Calculated properties

Crystal  Space group  experiment  Theory  Remark  Result
monoclinic ZrO2  P21/c  highest zone-centre phonon 757 cm⁻¹ (monoclinic, highest Raman-active mode, Raman spectroscopy)  r2SCAN meta-GGA  without LO-TO splitting  highest-frequency Γ mode without LO–TO splitting 748 cm⁻¹
Rb4BeAs2  R-3m  -  GAM  -  electron band mass 0.25 m₀
ZnCd5Se2Te4  P3m1  -  GGA-PBEsol  doubtful  κ_L along the c axis at 300 K 3.099 W m-1 K-1
epsilon-bismuth oxide  -  Bi2O3 (β, tetragonal, P-421c): band gap 2.58 eV  r2SCAN meta-GGA  -  calculated lowest direct bandgap 2.696 eV